Simulation summary

We ran HSE06 ΔSCF on a Ge atom (bonded to 3 O at 1.88 to 1.92 Å; 1.6 Å from the defect's centre; 5.1 Å into the amorphous GeO2 from the interface) at an O vacancy (charge 0; 4.9 Å into the amorphous GeO2 from the interface) in a stack of GeO2 on Ge(001) (remark: atoms' shifts narrowly missed their lab check; one small model of the interface; atoms move off their sites; includes this model's interface dipole) and found that its Ge 2p binding energy shift with respect to the average in the interior of defect-free germanium is -0.04 eV.